crystal	space group	system	functional	remark	result
Si<sub>3</sub>C	P3m1	neutral antisite Si on the C sublattice (SiC) (site 1 of 3), 36-atom cell, C-rich	DFT-PBEsol	doubtful: it includes the strain energy of another functional's geometry	defect formation energy -1.07 eV
CoPd	Pmmn	(100) surface, 4.0 Å film	optB88-vdW	-	total magnetic moment per atom 1.15 μ_B/atom
KBr	R-3m	Se substituting for Br, under -2.4% of biaxial strain in the (111) plane, 1 in 16	PBE+D3	-	net spin magnetisation per cell 1 μ_B; maximum local spin moment 0.819 μ_B
magnesium zinc oxide (MgZnO<sub>2</sub>)	Cm	(010) face, 6.5 Å film	DFT (LDA)	-	ionization energy 5.94 eV